Calculated properties

1. ZrTiSi2 in Pmc2_1: r²SCAN average DOS within approximately ±0.4 eV of the Fermi level 0.348 states/eV per atom
2. Zr4CN3 in R-3m, neutral antisite nitrogen on the carbon sublattice (N_C), 32-atom simulation cell: LDA average DOS within approximately ±0.4 eV of the Fermi level 0.285 states/eV per atom